Calculated properties

When ZnCdP2O7 (C2) is calculated with MACE-MPA-0+D3(BJ) (machine-learned potential) (remark: doubtful: the cell and its end members may not have kept one structure), the mixing enthalpy with respect to C2/m Zn2P2O7 and C2/m Cd2P2O7 is 3.794 meV/atom.